Compound	Space group	Case	Functional	Remark	Result
non-polar Pbcn phase of Hf0.5Zr0.5O2 with 9.38% of the cations replaced by Ti	-	cell and ions relaxed to zero stress, single Zr15Hf14Ti3O64 SQS cell	r2SCAN meta-GGA	not checked against measurements	shortest lattice parameter of the pseudocubic cell 4.916 Å; intermediate pseudocubic lattice constant 5.192 Å; longest cell edge in the pseudocubic setting 5.699 Å
pseudomorphic Al0.25Ga0.75As/GaAs(001)	-	Ga atom (bonded to 4 As at 2.45 to 2.46 Å; 7.8 Å into the GaAs from the interface) in a stack	HSE06 ΔSCF	atoms' shifts narrowly missed their lab check; one small model of the interface; the alloy is an ordered stand-in	Ga 2p CLS vs. mean BE inside GaAs 0.00 eV
a-InGaZnO4 (cooled at 3 K/ps) with interstitial H	-	averaged over oxygen sites bound to 2 indium, 1 gallium and 1 zinc atoms	r2SCAN meta-GGA	a learned potential made the glass; not checked against measurements	ΔE vs the average O site for the +1 charge state 0.06 eV
Si2H6(ads) → SiH3SiH2(ads) + H(ads) on the Cu(111) surface	-	-	harmonic transition-state theory on r²SCAN+rVV10//rev-vdW-DF2	the same calculation in rev-vdW-DF2 missed its lab check on barriers; it probably has a faster way to split	300 °C reverse rate constant per site at unit coverages, log10(k/s⁻¹) 10.6; base-10 logarithm of the reactive sticking coefficient at 300 °C 0.0
Ru(0001), with a quarter layer of O in hcp hollows (2×2)	-	C atom (bonded to 3 H and B; C-B 1.64 Å) of intact adsorbed BMe3, coverage 0.99 per nm²	PBEsol ΔSCF on r²SCAN+rVV10 geometries	not checked against measurements	core-level C 1s binding-energy shift (relative to C bonded to 3 H and B in gaseous BMe3, after adding the adsorbate-free surface's work function) -1.96 eV
a-SiO2 with a surface OH coverage of 4.1 per nm²	-	reaction O-H* + Si2Cl6 → O-Si(SiCl3)Cl2* + HCl at a full inhibitor layer of (dimethylamino)trimethylsilane (bound by SiMe3(NMe2) + H* → SiC3H9* + C2H7N; 2.8 per nm²), less one molecule per cell,, 1.45 nm² supercell, gas pressure 10 Pa	transition-state theory on r²SCAN+rVV10	not checked against measurements; one patch of a glass that a learned potential made; the slab has a lower form; with estimated vibrations	Arrhenius activation energy of the reaction from the adsorbed state at 400 °C 1.17 eV; log10 of the pre-exponential factor for the reaction from the adsorbed state in s⁻¹ at 400 °C 11.7; log10 k_fwd (k_fwd in s⁻¹, adsorbed reactant) at 400 °C 2.9; log10 of the rate constant of the reverse reaction in s⁻¹ at 400 °C 4.7; log10 of the reaction probability per impingement at T = 400 °C -10.8
one potassium atom on a free-standing graphene sheet with a single carbon vacancy	-	in its adsorbed configuration	r²SCAN+rVV10	-	Bader charge of K 0.90 e; m_Hirshfeld(K) 0.01 μ_B; total spin moment M_tot 1 μ_B; shortest potassium–carbon distance 2.79 Å
bare Mo(110) slab	-	reaction HfCl4 → HfCl4* (between the inhibitors) at a full inhibitor layer of trimethoxy(propyl)silane (bound by Si(nPr)(OMe)3 → SiC5H13O2* + CH2O* + ½ H2; 2.0 per nm²), 1.54 nm² supercell, gas pressure 10 Pa	transition-state theory on optB88-vdW//r²SCAN+rVV10	not checked against measurements; from a constrained structure, not a true saddle; the inhibitors move aside, over an unknown barrier; the top may be a constrained point on the way into the layer; with estimated vibrations	Arrhenius activation energy of the reaction from the adsorbed state at 250 °C 0.65 eV; log10 k_fwd (k_fwd in s⁻¹, adsorbed reactant) at 250 °C 5.8; log10 of the rate constant of the reverse reaction in s⁻¹ at 250 °C -4.7; log10 of the reaction probability per impingement at T = 250 °C -5.7
gas-phase dissociation CF2=CFCH=CH2 → CH2CCFCF2 + H	-	parent molecule: 1,1,2-trifluoro-1,3-butadiene	B2GP-PLYP-D3(BJ)//ωB97X-D3(BJ)	not checked against measurements	bond dissociation energy (BDE) at 0 K 4.46 eV
RuO4* → RuO3* + O* on the Al-terminated RuAl(100) surface	-	-	rev-vdW-DF2	this method puts whole depositions too far uphill; the surface itself rearranges	reaction energy with each species adsorbed separately -0.16 eV
the reaction Ru(acac)2(CO)2(g) + 4 [AlH(CH3)2]2(g) → RuAl6(s) + 2 Al(acac)(CH3)2(g) + 2 CO(g) + 4 H2(g) + 12 CH3(g)	-	acac: acetylacetonate	optB88-vdW//rev-vdW-DF2	this method missed its lab check, putting depositions too far uphill	ZPE-uncorrected reaction energy (electronic energies only) 20.10 eV; thermodynamic driving force as ΔG of reaction at 200 °C, each gas at 1 bar 9.03 eV; thermodynamic driving force as ΔG of reaction at 300 °C, each gas at 1 bar 7.02 eV; thermodynamic driving force as ΔG of reaction at 400 °C, each gas at 1 bar 5.03 eV
lone hafnium atom on a free-standing one-layer 1T-SnS2 membrane with one missing S atom in the top face	-	initial adsorption site, atom arriving from below	r²SCAN+rVV10	-	Bader charge of Hf 1.86 e; m_Hirshfeld(Hf) 0.00 μ_B; total spin moment M_tot 0 μ_B; shortest hafnium–sulfur distance 2.37 Å; shortest hafnium–tin distance 2.81 Å
the gas-phase dissociative electron attachment e⁻ + SiMe2(NMe2) → SiMe(NMe2) + CH3⁻	-	-	B2GP-PLYP-D3(BJ)//ωB97X-D3(BJ)	not checked against measurements	thermodynamic threshold (T = 0 K) 2.07 eV
N3≡Ga• dangling bond near the Si3N4/Al0.25Ga0.75N polar-face interfaces	-	0.6 Å into the Al0.25Ga0.75N from interface 1, the metal face, (0001), of Al0.25Ga0.75N against Si3N4, total charge 0, reaction: Ga• + H2 → Ga-H + H	LC-ωPBE	one path at one site in one model; the released atom ends up bonded, not free; an end point may not be fully relaxed; the path dips below its start; not checked against measurements	reaction energy, ΔE 0.19 eV
Al-rich antiphase domain boundary on (1 0 0), displacement 1/2[1 -1 1], in CsCl-type IrAl	-	-	PBEsol with spin–orbit coupling + Landauer transport	the same calculation in r2SCAN missed its lab check on pure metals' clean boundaries	resistance-area product 3.49 fΩ m²; mean electron reflectivity 53.0 %; Landauer–Büttiker conductance per unit area 0.1519 ×10¹⁵ S/m²
Mo2C	Pbcn	Co migration by the interstitial mechanism, axes a < c < b	r2SCAN meta-GGA	not checked against measurements; a lower path may be missing	migration energy in the (010) plane 0.99 eV; Em (3D) 1.27 eV; highest saddle-point energy along the Co diffusion path relative to bulk Co 4.52 eV
AlN(0001), with NH2 on three in four of the top Al atoms and NH3 on the rest	-	surface N atom (bonded to 3 H and Al; donating an H bond to F, donating 2 H bonds to N; level with the adsorbate-free surface's top heavy atom) beside reacted XeF2 (split into Xe (with no bond to the surface), F (with no bond to the surface) and F (on Al)), coverage 1.00 per nm²	r²SCAN ΔSCF on r²SCAN+rVV10 geometries	its lab check passed, but had no case like this; the slab has an unscreened polarization field; other products may be lower	final-state component of the N 1s CLS (referenced to the substrate line) 1.33 eV
H2O(a) → OH(a) + H(a) on NiAl(110)-Al/Ni	-	-	rev-vdW-DF2	not checked against measurements	reaction energy with each species adsorbed separately -0.48 eV
Pca2_1 HfO2 (001) slab in vacuum (8 cation layers)	-	Ps along c, 1 × (F⁻ adsorbed on the + face, F replacing O on the − face) per cell of area 26 Å²	HSE06 on r²SCAN+rVV10 geometries	not checked against measurements; the k-mesh can miss a band edge	ionisation potential at the positive polar surface 7.48 eV; ionization energy of the negative polar surface 8.15 eV; EA of the positively polarized surface 2.18 eV; electron affinity (negative polarization face) 2.85 eV; theoretical band gap Eg (counting any surface states) 5.3 eV
gas-phase reaction GeMe4 + NH3 → GeMe3(NH2) + CH4	-	-	CCSD(T)//PBE0-D3(BJ)	not checked against measurements; the barrier from the reactants' complex may be much higher	HTS − ΣH(separated reactants) at 298 K, one step 236.1 kJ/mol
amorphous In-Ga-Zn-O (In:Ga:Zn = 1:1:4)	-	O atom (bonded to 4 Zn; 3.11 Å from the defect) at an O vacancy holding two H (charge 0; as two H on metals; the missing O was bonded to 1 Ga and 2 Zn; nearest metals Zn at 1.8 Å, Zn at 1.9 Å, Ga at 2.4 Å, Zn at 3.3 Å and Ga at 3.3 Å)	HSE06 on r²SCAN geometries	such values missed their lab check; a learned potential made the glass; the sign means little, as η is near 1	C_Q (e²qQ/h) of ¹⁷O -2.31 MHz
amorphous indium zinc oxide with an atomic In:Zn ratio of 1:1	-	hydroxyl's O at interstitial H (charge +1)	r²SCAN ΔSCF	a learned potential made the glass; without the cell's charged background, about 0.2 eV higher per unit of positive charge; some sites aren't minima in HSE06; most sites include a lasting rearrangement of the glass	O 1s XPS binding-energy shift from the element's mean in the defect-free film (15-site average) 1.50 eV; O 1s binding energy minus its mean over O atoms in the defect-free film, lowest of 15 sites 0.65 eV; highest of 15 site-resolved oxygen 1s binding-energy shifts, with the oxygen mean in the defect-free film taken as zero 2.15 eV; site-averaged oxygen 1s core-electron binding energy shift (ΔCEBE) for the 5 sites bonded to 2 indium and 1 zinc atoms, relative to the oxygen mean in the defect-free film 1.37 eV; O 1s XPS binding-energy shift from the element's average in the defect-free film (mean over the 4 sites 3-fold coordinated by In) 1.58 eV; site-averaged oxygen 1s core-electron binding energy shift (ΔCEBE) for the 3 sites bonded to 1 indium and 2 zinc atoms, relative to the oxygen mean in the defect-free film 1.79 eV
gas-phase reaction Ni(CO)3 → Ni(CO)2 + CO	-	-	PBE0-D3(BJ)	-	length of the Ni-C bond to the dissociating ligand before dissociation 1.783 Å; total Wiberg-Mayer bond index to the leaving ligand 0.69; relaxed force constant of the bond that breaks 247 N/m; Q_Bader(L), L = leaving ligand, reactant geometry -0.15 e; vertical bond dissociation energy, electronic energy only 179 kJ/mol
substrate-free ZrO2 film 6 cation layers thick, cut parallel to the (001) plane of the monoclinic P21/c crystal	-	each surface carrying 3 added H2O per 27 Å²	r²SCAN+rVV10	not checked against measurements; some molecules are loosely bound and turn easily; sensitive to the arrangement of H	⟨M–O⟩ bond length of 3-coordinated O at the lower-vacuum-level termination 2.09 Å; mean Bader (AIM) charge per O atom bonded to 3 cations at the face whose vacuum level lies lower -1.30 e; average bond distance d_avg on the lower-vacuum-level face for OH coordinated by 1 cation 2.16 Å; mean q_Bader of OH bound to 1 cation (face with lower E_vac) -0.70 e; ⟨d(OH–cation)⟩ for OH shared by 2 cations (lower-vacuum-level surface) 2.16 Å; mean QTAIM charge of OH bonded to 2 cations at the surface with the lower vacuum energy level -0.68 e